Mo2SnS5Se in Cm, monoclinic (-2% biaxial strain parallel to (001)) was studied in r2SCAN+rVV10, where its avg. in-plane stress (+ = tension) equals -2.206 GPa.

Within DFT-PBEsol, beta-TeO3 (-3% biaxial strain parallel to (0001)) (remark: doubtful: two programs disagree under PBEsol) is found to have an avg. in-plane stress (+ = tension) of -4.531 GPa.

Mo3WO12 in P1 (+3% biaxial strain in the (001) plane) was studied in DFT-r2SCAN (remark: doubtful: two programs disagree under PBEsol), where its avg. in-plane stress (+ = tension) equals 0.682 GPa.

Within PET-OMat-S (machine-learned potential), ReBa2H7 in Cm, monoclinic (-0.8% biaxial strain parallel to (001)) is found to have an avg. in-plane stress (+ = tension) of -0.675 GPa.

W2ZrS5Se in Cm, monoclinic (+2.25% biaxial strain parallel to (001)) was studied in optPBE-vdW, where its avg. in-plane stress (+ = tension) equals 2.080 GPa.

Within DFT-HSE06, BiCa in P63/mmc, hexagonal (+1.6% biaxial strain parallel to (0001)) is found to have an avg. in-plane stress (+ = tension) of 1.345 GPa.

Within Vashishta (force field), SiO2 in P21/c, monoclinic (-1.5% biaxial strain parallel to (100)) (remark: doubtful: the cells may differ in a second way, such as a distortion that only some of them made, so their differences needn't come from the stated change) is found to have an avg. in-plane stress (+ = tension) of -0.543 GPa.

Sb2S2Se in R-3m (-1.5% biaxial strain in the (0001) plane) was studied in r2SCAN+rVV10, where its avg. in-plane stress (+ = tension) equals -1.703 GPa.

SnPbSSe in R3m, rhombohedral (under biaxial strain of -3% in the (0001) plane, other dimensions fixed) was studied in DFT-r2SCAN, where its avg. in-plane stress (+ = tension) equals -4.144 GPa.

Within DFT-r2SCAN, Ga5InAs3Sb3 in P3m1, trigonal (under biaxial strain of +2.4% in the (0001) plane, other dimensions fixed) is found to have an avg. in-plane stress (+ = tension) of 3.080 GPa.

NaH3N3C3O3Cl in R3m, rhombohedral (-0.75% biaxial strain parallel to (0001)) was studied in DFT (LDA), where its avg. in-plane stress (+ = tension) equals -0.348 GPa.

GeAs2Te4 in R-3m (+2.4% biaxial strain in the (0001) plane) was studied in r2SCAN+rVV10+SOC, where its avg. in-plane stress (+ = tension) equals 2.103 GPa.

Within DFT-r2SCAN, AlFeLa2O6 in I4/m, tetragonal (under biaxial strain of +3% in the (001) plane, other dimensions fixed) (remark: not the ground state) is found to have an avg. in-plane stress (+ = tension) of 10.65 GPa.

Bi3Zn4Ba2P in C222, orthorhombic (-1.5% biaxial strain parallel to (001)) was studied in r2SCAN+SOC, where its avg. in-plane stress (+ = tension) equals -1.351 GPa.

Within DFT-r2SCAN, ScRbGeCl6 in P312, trigonal (under biaxial strain of -2.25% in the (10-10) plane, other dimensions fixed) is found to have an avg. in-plane stress (+ = tension) of -0.879 GPa.

Within DFT-r2SCAN, ordered Ta0.5Nb0.5Mo4 in Cmmm, orthorhombic (+2% biaxial strain parallel to (001)) is found to have an avg. in-plane stress (+ = tension) of 7.096 GPa.